DFT results

1. alpha-gallium nitride, niobium-for-gallium substitution, net spin moment: 1 μB for charge +1, 2 μB for charge 0: HSE06 mass-weighted displacement ΔQ between the charge states (+1/0) 1.35 amu^½ Å, largest displacement of an atom between the charge states (+1/0) 0.10 Å
2. α-quartz SiO2(0001) (9.7 geminal silanols per nm²) with adsorbed H2Se, non-dissociative adsorption, θ = 0.70 nm⁻²: rev-vdW-DF2//r²SCAN+rVV10 (remark: the same calculation in r2SCAN+rVV10 missed its lab check) adsorption energy (negative if bound) -0.21 eV
3. H/RuAl(110) with 8.0 H atoms nm⁻² adsorbed on the originally clean surface, 1.00 nm^2 surface supercell: RPBE//r²SCAN+rVV10 (remark: r2SCAN+rVV10 missed its lab check on level shifts; r2SCAN+rVV10's magnetism here may be an artefact) work function 4.71 eV, change in work function from the unmodified surface 0.13 eV
4. SiF4 adsorption complex on clean Ni(111), non-dissociative adsorption, θ = 1.20 nm⁻²: r²SCAN+rVV10 deformation energy of the surface 0.00 eV, deformation energy of the adsorbate 0.00 eV, interaction energy of the deformed adsorbate and surface -0.32 eV, nonlocal dispersion term of the adsorption energy -0.22 eV, zero-point energy change on adsorption 0.01 eV, highest harmonic wavenumber of the adsorbate 1022 cm-1
5. polar orthorhombic ZrO2 (space group 29) with cation-site B at 6.25% and compensating O vacancies on 1.56% of the O sublattice, zero stress, one Zr30B2O63 special quasirandom structure (SQS): PBEsol (remark: not checked against measurements) mean optical permittivity 5.33
6. InGaZnO4 (amorphous, low density, 5.24 g/cm³), Zn atom (bonded to 4 O; 3.65 Å from the defect) at interstitial H (charge -1; as a hydroxyl; nearest metals Ga at 2.5 Å, In at 2.6 Å, Zn at 2.8 Å, In at 3.0 Å and In at 3.1 Å): r²SCAN (remark: such values missed their lab check; a learned potential made the glass; metals trap two of the electrons, and in HSE06 such forms are almost never as stable as charge +1) quadrupole coupling C_Q of ⁶⁷Zn -17.9 MHz, field-gradient asymmetry η 0.30
7. O vacancy with 2 added H atoms near the amorphous Al2O3/bixbyite In2O3(001) interface, 2.4 Å past interface 1 into the bixbyite In2O3: TASK (remark: one site in one model; shallow levels aren't counted; the passivant doesn't stay bonded at the defect; a nearby site is lower; a lower state of another sort isn't counted; its depth differs with its charge) stable charge with the Fermi level at the VBM of bixbyite In2O3 4 e, stable charge with the Fermi level at the CBM of bixbyite In2O3 0.00 e
8. single adatom of Rh at a step of type A (square microfacet) on Cu(111): PBEsol (remark: the adatom is metastable, as it's lower once it enters or rearranges the surface) energy at the step's foot relative to the terrace -1.168 eV
9. diamond-cubic germanium (space group Fd-3m), nitrogen interstitial: DD-RSH-CAM distance from the N atom to its nearest neighbour, Ge (charge -1) 1.76 Å
10. gaseous Ni(OH), name: hydroxonickel: B2GP-PLYP-D3(BJ)//ωB97X-D3(BJ) (remark: not checked against measurements; spin-contaminated; an electronic state is unsure) vertical ionization energy 8.18 eV, adiabatic ionization energy 8.06 eV, vertical electron affinity 1.13 eV
11. indium zinc oxide (amorphous, 1 In per 2 Zn), Zn atom (bonded to 4 O; 2.53 Å from the defect) at interstitial H (charge -1; as H on metal; nearest metals Zn at 1.5 Å, In at 2.2 Å, Zn at 2.5 Å, In at 2.6 Å and Zn at 2.8 Å): LAK on r²SCAN geometries (remark: such values missed their lab check; a learned potential made the glass; usually not the lowest form at this charge; includes a lasting rearrangement of the glass) quadrupole coupling C_Q of ⁶⁷Zn 15.7 MHz
12. orthorhombic titanium disilicide (TiSi2) (space group Fddd), freestanding 0.64-nm-thick (001)-oriented thin film, a < b < c setting, 3 atomic layers thick, ordered F adlayer of 5.1 atoms/nm² on the top surface, T = 300 K, transport along [1-10], projected onto atomic spheres: r²SCAN (remark: magnetic here, unlike the bulk, perhaps spuriously; functionals differ widely on its moments) share of the ballistic conductance (on the adsorbed F) 1.4 %, share of the ballistic conductance (layer 1 from the top, Ti/Si) 27.2 %, share of the ballistic conductance (layer 2 from the top, Ti/Si) 29.6 %, share of the ballistic conductance (layer 3 from the top, Ti/Si) 41.8 %
13. a 3-atom Ti cluster on a free monolayer of MoS2, with one top S in 16 missing, unreacted with the surface: r²SCAN+rVV10 (remark: this method missed its lab check; only one of the forms has an atom in the vacancy; the program warned about an electronic state; the heaped form may be barely stable, or a saddle; the flat form isn't level) energy of the heaped or upright form less the flat-lying form 3.32 eV
14. bare Mo(110), reaction MoCl5 → MoCl4* + Cl* at a full inhibitor layer of butanoic acid (bound by nPrCOOH → C4H7O* + O* + ½ H2; 3.9 per nm²), 1.54 nm² cell, gas at 10 Pa: transition-state theory on optB88-vdW//r²SCAN+rVV10 (remark: not checked against measurements; from a constrained structure, not a true saddle; the adsorbed precursor is ionized, so this holds only at about one per cell; the inhibitors move aside, over an unknown barrier; the top may be a constrained point on the way into the layer; with estimated vibrations) Arrhenius activation energy of the reaction from the adsorbed state (400 °C) 0.27 eV, log10 of the rate constant of the reaction from the adsorbed state in s⁻¹ (400 °C) 10.4, log10 of the forward rate per site in s⁻¹, ignoring the reverse reaction (400 °C) 4.1
15. an O vacancy with added S near the interface of amorphous HfO2 on amorphous InGaZn4O7, 0.6 Å into the amorphous InGaZn4O7 from interface 1: TASK (remark: one site in one model; the glass itself may hold the carrier; includes a wider rearrangement of the stack; the same calculation in HSE06 missed its lab check) transition level above valence band of amorphous InGaZn4O7 (+4/0) 0.96 eV, transition level above valence band of amorphous InGaZn4O7 (+2/0) 0.91 eV
16. amorphous Al2O3 with 7.2 OH/nm², reaction O-H* + B2H6 → O-B2H5* + H2, simulation cell cross-section 1.11 nm²: optB88-vdW//r²SCAN+rVV10 (remark: not checked against measurements; one patch of a glass that a learned potential made; other bonds change too; the slab has a lower form) reaction energy (from the separated reactants to the adsorbed products) -0.84 eV, reaction energy (from the separated reactants to the separated products) -0.71 eV, desorption energy of the gaseous product 0.13 eV
17. initially bare monoclinic HfO2(-111), after adsorbing 6.9 HBr per nm², removal of one surface atom as H2O(g), 1.31 nm² cell: rev-vdW-DF2//r²SCAN+rVV10 (remark: not checked against measurements; a rebuilt layer, which a real surface needn't reach; an upper bound) removal energy (at the easiest site found, with any ligands taken from the surface) 1.02 eV
18. Ag4 cluster adsorbed on the bare WC(0001) surface with W termination, without surface reaction: r²SCAN+rVV10 (remark: this method missed its lab check; a larger cell may hold a lower, longer shape) energy of the heaped or upright form less the flat-lying form 0.62 eV
19. dimerized silicon (100)-(2×1) whose dimers each carry one hydrogen atom and one NH2 group, the latter always on the same side of the row, reaction N-H* + AlMe3 → N-AlMe2* + CH4 (first ligand exchange), slab area 1.18 nm² per cell: r²SCAN+rVV10 (remark: its k-points omit Γ, so the gap may be too wide) theoretical gap of the thin slab with its surface states (before the step) 1.52 eV, theoretical gap of the thin slab with its surface states (at the transition state) 1.55 eV, theoretical gap of the thin slab with its surface states (after the step, with any gaseous product gone) 1.51 eV
20. Mo(CH3NCH2) adsorbed on the Si-terminated (112) surface of tetragonal MoSi2: RPBE//rev-vdW-DF2 (remark: the same calculation in rev-vdW-DF2 missed its lab check) formation energy (against Mo(s), CH4(g), NH3(g) and H2(g)) 2.16 eV
21. reaction Co(CH3CH(CH3)NC(CH2)NCH(CH3)CH3)(iPr-amd)* → Co(iPr-amd)* + CH3CH(CH3)NC(CH2)NCH(CH3)CH3* on Si-terminated CoSi2(111), iPr-amd: N,N'-diisopropylacetamidinate: RPBE//rev-vdW-DF2 (remark: this method puts whole depositions too far uphill) reaction energy (each species adsorbed separately) -2.23 eV
22. gas-phase reaction Ir(EtCp)(chd) → Ir(chd) + EtCp, chd: 1,3-cyclohexadiene: a collision-limit estimate on ωB97M(2)//PBE0-D3(BJ) with Lindemann falloff (remark: not checked against measurements) log10 of an upper bound on the rate constant in s⁻¹ (300 °C, in 100 Pa of N2) -29.7
23. F + Mo system (two neutral atoms in free space), lowest-lying state found, measured from the free-atom dissociation limit: scalar-relativistic Hartree-Fock (remark: not checked against measurements) interaction energy (1.1 Å apart) 30.31 eV, interaction energy (1.2 Å apart) 18.55 eV, interaction energy (1.3 Å apart) 10.62 eV, interaction energy (1.4 Å apart) 4.953 eV, interaction energy (1.5 Å apart) 1.330 eV, interaction energy (1.6 Å apart) -0.859 eV
24. amorphous In-Ga-Zn-O (In:Ga:Zn = 5:1:6), In atom (neighbours O at 2.10, 2.11, 2.18, 2.19 and 2.26 Å; nearest metal Ga at 3.17 Å; 5.65 Å from the defect) at an O vacancy (charge +1; the missing O was bonded to 1 In and 3 Zn; nearest metals In at 2.0 Å, Zn at 2.4 Å, Zn at 2.5 Å, Zn at 2.7 Å and Zn at 3.7 Å): r²SCAN (remark: a learned potential made the glass; this form is never the stable one in HSE06) net s spin on the atom (in its PAW sphere) 0.004 electrons, net p spin on the atom (in its PAW sphere) 0.002 electrons, net d spin on the atom (in its PAW sphere) 0.001 electrons